## low-density amorphous InGaZnO$_4$ (5.53 g/cm³), O atom (bonded to 2 In, 1 Ga and 1 Zn; 3.50 Å from the defect) at an O vacancy (charge 0; the missing O was bonded to 2 In and 1 Ga; nearest metals In at 1.5 Å, In at 2.0 Å, Ga at 2.9 Å, Ga at 3.2 Å and In at 3.2 Å)
r²SCAN results
remark: not checked against measurements; a learned potential made the glass; with the core hole its sign may differ
initial-state O 1s binding energy relative to the average for oxygen in the defect-free film: 0.41 eV
initial-state ΔBE(O 1s) vs. the same atom without the defect: -0.09 eV